{"formula": "InGa3N2As2", "sg": "#35", "case": "O dopant on a N site, 1 out of 8", "xc": "r2SCAN", "N(E) within ~0.4 eV of EF [states/eV per atom]": 0.087}
{"formula": "CoGa4Al", "sg": "#140", "case": "neutral Al-on-Ga antisite defect, 24-atom supercell", "xc": "PBEsol", "N(E) within ~0.4 eV of EF [states/eV per atom]": 0.402}